Calculated properties

With GGA-PBEsol, we obtain for the Li_Au defect in intermetallic Au₂Ag₇Sn₃ (space group Amm2) (1 of 6 replaced) an a-axis lattice constant of 9.440 Å, a unit-cell edge length b of 3.032 Å, a unit cell dimension c of 15.74 Å, an average distance from the dopant site to its 12 nearest neighbors of 2.979 Å and a change in average atomic volume of -0.120 %.

With r²SCAN, we obtain for the Y_Ca defect (6-fold site) in intermetallic Ca₃Cu₂ (space group P4/mbm) (1 of 18 replaced) an a-axis lattice constant of 7.760 Å, a unit cell dimension c of 4.314 Å, an average distance from the dopant site to its 6 nearest neighbors of 3.034 Å and a change in average atomic volume of -0.704 %.

With r²SCAN, we obtain for the W_Mo defect (next to 3 Mo, 1 Ti and 12 V) in intermetallic TiV₈Mo₃ (space group P3m1) (1 of 9 replaced) an a-axis lattice constant of 4.970 Å, a unit cell dimension c of 7.990 Å, an average distance from the dopant site to its 16 nearest neighbors of 2.919 Å and a change in average atomic volume of -0.041 %.

Calculations on intermetallic Zr₄PdAu (space group P4/mmm) with r²SCAN yield an a-axis lattice constant of 3.317 Å, a unit cell dimension c of 11.22 Å, a theoretical density of 8.987 g/cm3, a nearest-neighbor distance averaged over all atoms of 2.941 Å and a minimum nearest-neighbour distance of 2.898 Å.

With r²SCAN, we obtain for the F_C defect in rock-salt HfC (3.7% F doping) an a-axis lattice constant of 4.647 Å, an average distance from the dopant site to its 6 nearest neighbors of 2.458 Å and a change in average atomic volume of 0.418 %.

With r²SCAN, we obtain for BiAlF6 (space group R-3) an a-axis lattice constant of 5.195 Å and a unit cell dimension c of 14.19 Å.

With r²SCAN, we obtain for zirconium palladium silicide (ZrPd₂Si₂) (space group Cmc2₁) an a-axis lattice constant of 3.837 Å, a unit-cell edge length b of 11.24 Å, a unit cell dimension c of 7.340 Å, a theoretical density of 7.558 g/cm3, a nearest-neighbor distance averaged over all atoms of 2.443 Å and a minimum nearest-neighbour distance of 2.311 Å.

With GGA-PBEsol, we obtain for the Zr_U defect in Heusler UNi₂In (1 of 8 replaced) an a-axis lattice constant of 6.362 Å, an average distance from the dopant site to its 8 nearest neighbors of 2.827 Å and a change in average atomic volume of -0.676 %.